polar orthorhombic (Pca21) ZrO2 with Ce on 6.25% of the cation sites ((111) film at +1% biaxial strain, one quasi-random Zr30Ce2O64 cell) was studied in r2SCAN+rVV10, where its volume per cation equals 34.79 Å3, its mean displacement of the anions along the polar axis from the cubic fluorite positions equals 0.269 Å and its half the trace of the in-plane stress tensor (tensile positive) equals 3.6 GPa. an isolated neutral S–Cs atom pair (lowest state found, a positive value means Cs is the positive end of the dipole) was studied in scalar-relativistic r2SCAN, where its μ at 2 Å separation equals 4.00 D, its μ at 2.2 Å separation equals 5.65 D and its μ at 2.4 Å separation equals 6.97 D. Within r2SCAN-D4//ωB97X-D3(BJ), the gas-phase ion-pair formation e⁻ + GeMeI2 → GeI2⁻ + CH3⁺ + e⁻ (remark: not checked against measurements) is found to have a 0 K thermochemical threshold energy of 9.59 eV. Within r2SCAN+rVV10, the reaction Si-O + H2O → Si-OH + H-O of one molecule with one Si-O bond in amorphous Si₄₄O₆₆ (SiOₓ, x = 1.5) (precursor state, intact molecule beside a representative 1.63 Å bond in a 156° Si–O–Si bridge, target Si bound to 4 O, departing O to 2 Si) (remark: the glass is a bond-switching model) is found to have a distance of the departing oxygen atom from the attacked silicon atom of 1.62 Å, a distance between the attacked Si and the O of the molecule of 3.25 Å, an O(molecule)–H(transferred) distance of 0.97 Å and a d(O_leaving–H_transferred) of 2.92 Å. An In vacancy defect paired with Mg at the In position in bixbyite indium(III) oxide in Ia-3, cubic (charge 0, spin 1, on the In site with 6 O at a mean 2.18 Å and the In site with 6 O at a mean 2.19 Å, about C1 symmetry) was studied in HSE06 (remark: such values missed their lab check; not corrected for spin contamination), where its axial ZFS DSS from the spin-spin interaction alone equals 55889 MHz and its magnitude of the spin-spin contribution to the fine-structure parameter E equals 378 MHz. the gas-phase dissociation AcOnBu⁺ (rearranged) → nBu⁺ (rearranged) + OAc (parent molecule: butyl acetate) was studied in ωB97M-V//ωB97X-D3(BJ) (remark: not checked against measurements), where its D(0 K) equals 1.91 eV. Within r2SCAN+rVV10, the reaction O-H* + Hf(NMe2)4 → O-Hf(NMe2)3* + HNMe2 (Hf(NMe2)4 = tetrakis(dimethylamido)hafnium) at a full inhibitor layer of hexanethiol (bound by HexSH + OH* → C6H13S* + H2O; 4.2 per nm²) on amorphous HfO₂ with 6.7 OH/nm² (1.19 nm² of surface per supercell) (remark: one patch of a glass that a learned potential made) is found to have a Bader charge on the reacting H atom in the transition state of 0.57 e, a Bader charge on the reacting Hf atom in the transition state of 2.48 e and a Bader charge on the reacting N atom in the transition state of -1.23 e. Ti at the Ge position in alpha-germanium selenide in Pnma, orthorhombic was studied in HSE06 (remark: unreliable, as a larger cell changes the relaxation energy greatly; this method missed its lab check on levels), where its reorganisation energy λ for electron capture by a centre of charge +1 equals 0.17 eV and its mean phonon energy ħω for electron capture at q = +1 equals 22 meV. A vacancy of La in hexagonal La2O3 in P-3m1 (charge -2, spin 1/2, about Cs symmetry, nucleus: La with 8 O at 2.34 to 2.88 Å, 2.75 Å from the atom with the most spin) was studied in r2SCAN on HSE06 geometries (remark: this charge is never the stable one; the state is in doubt; the isotropic part lacks core polarization), where its isotropic hyperfine constant a_iso of ¹³⁹La equals -21.2 MHz and its anisotropic ¹³⁹La hyperfine coupling constant b (A∥ = a + 2b) equals -1.43 MHz. F at an interstitial site in CdI2-type hafnium disulfide was studied in HSE06, where its closest fluorine–hafnium distance, charge state +1 equals 2.09 Å and its closest fluorine–hafnium distance, charge state -1 equals 2.16 Å. an isolated neutral S–Ba atom pair (b = 0 trajectory on the lowest electronic state found, as a function of relative translational energy) was studied in scalar-relativistic r2SCAN (remark: not checked against measurements), where its apsis of the collision at 1000 eV equals 0.584 Å and its apsis of the collision at 3000 eV equals 0.3942 Å. gaseous Al2Cl6 (name: aluminium trichloride dimer) was studied in PBE0-D3(BJ)//ωB97X-D3(BJ), where its ionisation energy (vertical) equals 11.02 eV and its AIE equals 10.72 eV. An O atom (neighbours In at 2.10 Å (which has 5 O), Zn at 2.15 Å (4 O), In at 2.15 Å (5 O), In at 2.19 Å (6 O); 2.65 Å from the defect) at an O vacancy holding one H (charge +1; as H on metal; the missing O was bonded to 3 In and 1 Ga; nearest metals In at 2.2 Å, In at 2.3 Å, Zn at 2.8 Å, In at 2.8 Å and Ga at 3.3 Å) in amorphous In-Ga-Zn-O (In:Ga:Zn = 4:1:1) was studied in HSE06 ΔSCF on r2SCAN geometries (remark: not checked against measurements; a learned potential made the glass; without the cell's charged background, about 0.2 eV higher per unit of positive charge), where its O 1s core-level shift (CLS) from the mean O binding energy in the pristine film equals -0.09 eV. Within binary-encounter-Bethe (BEB) theory on Hartree-Fock orbitals with an ωB97M-V threshold, gaseous Ta(OH)4 (name: tetrahydroxotantalum) (remark: not checked against measurements; Hartree-Fock's electronic state may differ from DFT's) is found to have an electron-impact TICS at 50 eV of 9.97 Å², an electron-impact TICS at 70 eV of 11.1 Å², an electron-impact TICS at 100 eV of 11.3 Å², an electron-impact TICS at 200 eV of 9.69 Å², an electron-impact TICS at 500 eV of 6.04 Å² and an electron-impact TICS at 1000 eV of 3.75 Å². Within optB88-vdW on rev-vdW-DF2 geometries, an ordered monolayer of the thiol C2H6S (R-SH → RS* + ½ H2, R = ethyl) on bare Cu(100) (5.26 molecules per nm², 2 per cell) (remark: not checked against measurements; without the metal adatoms that real thiolates bind) is found to have a grafting energy per molecule from the vapour onto the ungrafted surface (favourable when negative) of -1.51 eV. cubic intermetallic Li₂AuGa in F-43m, cubic (after r2SCAN structural relaxation) was studied in PBEsol, where its specific Sharvin conductance, (001) plane equals 0.848 ×10¹⁵ S/m², its specific Sharvin conductance, (110) plane equals 0.824 ×10¹⁵ S/m² and its specific Sharvin conductance, (111) plane equals 0.838 ×10¹⁵ S/m². Sc at the In position in zinc blende indium arsenide (charge state q = 0) was studied in PBEsol (partly with r2SCAN force constants) + T-matrix and Boltzmann transport (remark: the same calculation in r2SCAN missed its lab check; the host's gap nearly or wholly closes in this functional), where its lattice heat conductivity for 1 × 10¹⁷ defects per cubic centimetre at room temperature equals 20.8 W/m·K, its lattice component of the thermal conductivity at room temperature with 1 × 10¹⁸ defects per cm³ equals 20.6 W/m·K, its lattice thermal conductivity κl (300 K, 1e19 defects/cm³) equals 18.8 W/m·K, its lattice thermal conductivity κL (300 K, 1e20 defects/cm³) equals 12.2 W/m·K and its lattice part of the thermal conductivity at room temperature with 1 × 10²¹ defects per cm³ equals 5.51 W/m·K. Within RPBE on rescaled r2SCAN geometries, a free-standing (10-10) slab, 1.17 nm thick, of hexagonal ruthenium (Ru) in P6₃/mmc, hexagonal (10-layer slab, Ru-terminated on both sides with an as-cut outer interlayer spacing of 0.78 Å, ordered O adlayer on the top surface at 8.7 atoms/nm²) (remark: this method missed its lab check on elements' work functions) is found to have a (Φ_top + Φ_bottom)/2 of 5.10 eV. Within HSE06 on r2SCAN geometries, ordered Ge-for-Si substitution (1 per 8 Si sites) in silicon (Si) in Fd-3m, cubic (Si₇Ge (P-43m), uncharged cell, stretched in the [111] direction with all other strains free to relax) (remark: on a coarse k-mesh that may miss the band edges) is found to have an energy gap Eg at the strain where the r2SCAN stress is largest (top of the filled states to bottom of the empty states, vanishing if the solute adds free electrons or holes) of 0.00 eV. Within transition-state theory on r2SCAN+rVV10, the reaction Si-N + H2O → Si-OH + H-N of one molecule with one Si-N bond in Si₅₂N₅₆H₁₆ supercell representing Si-rich amorphous SiN:H with 13 at% H (N bound to 3 Si is displaced from Si with 1 H and 3 N ligands, at a single representative 1.75 Å bond forming Si–N–Si angles of 108° and 125°) (remark: not checked against measurements; the glass is a bond-switching model; other bonds change too; the attacked bond doesn't fully break; no tunnelling or back reaction) is found to have a log10 prefactor (s⁻¹, incl. ZPE term, 25 °C) of 14.7, a log10 of the rate constant in s⁻¹ from the pre-reaction complex at 400 °C of -0.3, a decadic logarithm of the rate in s⁻¹, normalised per bond, with the dissolved molecules in equilibrium with 1 bar of gas at 400 °C of -4.4, a log10 prefactor (s⁻¹, incl. ZPE term, 400 °C) of 13.7, a log10 of the rate constant in s⁻¹ from the pre-reaction complex at 900 °C of 5.4 and a decadic logarithm of the rate in s⁻¹, normalised per bond, with the dissolved molecules in equilibrium with 1 bar of gas at 900 °C of -0.2. Within r²SCAN, an O atom (bonded to 4 In; 3.98 Å from the defect) at an O vacancy (charge +2; the missing O was bonded to 1 In and 2 Zn; nearest metals In at 2.4 Å, Zn at 2.4 Å, Zn at 2.7 Å, In at 3.6 Å and In at 3.7 Å) in amorphous In-Zn mixed oxide with a molar In-to-Zn ratio of 5:1 (remark: not checked against measurements; a learned potential made the glass; without the cell's charged background, about 0.2 eV higher per unit of positive charge; with the core hole its sign may differ) is found to have an initial-state O 1s core-level shift (CLS) from the mean O binding energy in the defect-free film of 0.05 eV and a defect-induced initial-state shift in the O 1s binding energy of the same atom of 0.10 eV. the (321) twin boundary in θ-CuAl2 was studied in PBEsol (remark: not checked against measurements), where its grain boundary energy equals 0.421 J/m2. heavily doped GaAs (F-43m) with 3.7% substitution of Ga by Cd ([Cd] = 8.1×10²⁰ cm⁻³) (periodically doped with neutral impurities, r2SCAN cell parameters from before doping, excluding SOC) was studied in r²SCAN (remark: not checked against measurements), where its Fermi level position below the valence band maximum of the undoped host at the same hole concentration with a jellium background equals 0.251 eV. Within r2SCAN-D4//PBE0-D3(BJ), the gas-phase reaction [InI]2 → 2 InI is found to have a 298 K dissociation enthalpy of 82.3 kJ mol⁻¹. Within r²SCAN, an H2O impurity (one molecule, intact or as two OH) in underdense amorphous InGaZnO₄ (5.24 g/cm³) (at a site beside a void where it rests at charge 0 as two hydroxyls, with O bonded to Zn at 2.10 Å, Zn at 2.25 Å, In at 2.26 Å, and O bonded to Ga at 1.93 Å, Zn at 1.95 Å, Fermi level at the conduction band minimum, against water vapour) (remark: a learned potential made the glass; not checked against measurements, and a related check on crystals missed; without dispersion; one site in one model) is found to have an energy required to form the defect in charge state 0 of -1.09 eV. P at the N position in beta-silicon nitride (N site, CN = 3 (Si), d_avg = 1.74 Å, M = 0 μB (q = 0), 1 μB (q = -1)) was studied in r²SCAN (remark: one charge is never the lowest (negative U); from an extrapolated curve; such values missed their lab check), where its E(q = -1, Req of q = 0) − E(q = -1, Req of q = -1) equals 1.51 eV and its Huang–Rhys factor on the q = -1 potential energy surface, starting from the q = 0 structure equals 28. the gas-phase dissociation ZnEt(NH2)⁺ → Zn(NH2) + C2H5⁺ was studied in ωB97M-V//ωB97X-D3(BJ) (remark: not checked against measurements), where its D(0 K) equals 2.37 eV. defective monoclinic HfO₂ (P21/c) containing non-charge-compensated O vacancies, 1.56% of O sites (in-plane lattice fixed to that of the (001)-oriented polar phase under -2% biaxial strain, own lowest-energy orientation, Hf₃₂O₆₃ supercell) was studied in PBEsol (remark: not checked against measurements), where its average clamped static dielectric constant equals 17.5, its out-of-plane static dielectric constant (constant strain, long axis parallel to the film normal, twofold axis perpendicular to it) equals 14.9, its mean optical dielectric constant equals 5.17, its lowest eigenvalue of the clamped static dielectric tensor equals 14.5, its ε2^S (static, ε1^S ≤ ε2^S ≤ ε3^S, principal values) equals 18.3 and its largest principal static dielectric constant at fixed strain equals 19.6. gaseous MgEt(OH)⁺ (doublet, cation of: ethyl(hydroxo)magnesium) was studied in ωB97X-D3(BJ), where its central atom–ligand distance d(Mg–C) equals 2.274 Å, its internuclear separation R(Mg–O) equals 1.722 Å and its bond angle ∠(C–Mg–O) equals 168 °. One impact of a neutral 8 eV He atom on clean W(100) (incident along the normal, on a line that passes 1.65 Å from W at the top and 1.80 Å from W at the top, slab at 0 K, at the moment of the greatest force on the projectile) was studied in r²SCAN (remark: not checked against measurements; one trajectory, not a mean), where its potential energy change ΔE_pot from the resting slab and far-off projectile equals 7.50 eV. Within r2SCAN-D4//ωB97X-D3(BJ), the gas-phase ion-pair formation e⁻ + BMeEt → BMe⁺ + C2H5⁻ + e⁻ (remark: not checked against measurements) is found to have a 0 K thermochemical threshold energy of 12.03 eV. Within ωB97X-D3(BJ), the gas-phase reaction Hf(CH3)2Cp2 + SiH(OSiH3)3 → Hf(Si(OSiH3)3)(CH3)2Cp + CpH (second reactant: a molecular model of a hydride; surface modeled: silica) is found to have a length of the newly formed Hf–Si bond in the first product of 2.72 Å, a Hf–Si Mayer bond order in the first product (new bond) of 0.84, a Hirshfeld charge of Hf in the first product of 0.60 e, a H-C bond length in the second product (bond formed by the reaction) of 1.11 Å and a H-C Mayer BO (bond formed, product 2) of 0.92.